reaction Mo(CH2CHCH2)Cp(CO)* → MoCp(CO)* + CH2CHCH2* on Mo(111) by RPBE//rev-vdW-DF2 (remark: this method puts whole depositions too far uphill) -> energy change of the surface reaction, each species adsorbed on its own -0.53 eV
reaction TiCpCl2* → TiCl2* + (Cp)* on Si-terminated C54-TiSi2(111) by rev-vdW-DF2 (remark: this method puts whole depositions too far uphill; the surface itself rearranges) -> energy change of the surface reaction, each species adsorbed on its own 0.46 eV
bare TiN(100), reaction PhSH → SPh* + H* (by S-H scission, with the H going to the surface's N; PhSH = benzenethiol), 1.16 nm² cell by RPBE//r2SCAN+rVV10 (remark: not checked against measurements) -> reaction energy with the products still adsorbed, referenced to the separated reactants 0.19 eV
loss of H from cyclo[C(C(CH)(CH2))CCHC(CH3)CHCH]* to the surface, giving cyclo[C(C(CH)(CH2))CCHC(CH2)CHCH]* + H*, on Ru(10-15) by rev-vdW-DF2 (remark: not checked against measurements) -> energy change of the surface reaction, each species adsorbed on its own -0.42 eV
Si(100)-(2×1):H with one H per dimer atom, reaction Si-H* + PH3 → Si-PH2* + H2, in-plane cell area 1.18 nm² by HSE06-D3(BJ)//r2SCAN+rVV10 (remark: not checked against measurements) -> reaction energy with the products still adsorbed, referenced to the separated reactants -0.41 eV, reaction energy between isolated reactants and isolated products -0.35 eV, ΔE_des (gaseous product) 0.06 eV
H atom transfer from adsorbed C2H5 to the Si-terminated Mo3Si(110) surface, leaving C2H4* by optB88-vdW//rev-vdW-DF2 (remark: not checked against measurements) -> energy change of the surface reaction, each species adsorbed on its own 0.80 eV
amorphous Si2N2O with 1.7 NH2, 3.4 OH and 3.4 NH per nm², reaction N-H* + PH3 → N-PH2* + H2, 1.18 nm² cell by rev-vdW-DF2//r2SCAN+rVV10 (remark: not checked against measurements; its edge-sharing tetrahedra may be unusually reactive; one patch of a glass that a learned potential made; the slab has a lower form) -> reaction energy with the products still adsorbed, referenced to the separated reactants 0.21 eV, reaction energy between isolated reactants and isolated products 0.26 eV, ΔE_des (gaseous product) 0.05 eV
decomposition step of surface-bound cyclic CH(O)CH2CHCHCHCH to cyclic CH(O)CHCHCHCHCH plus adsorbed H on Rh(111) by rev-vdW-DF2 (remark: not checked against measurements) -> energy change of the surface reaction, each species adsorbed on its own -0.52 eV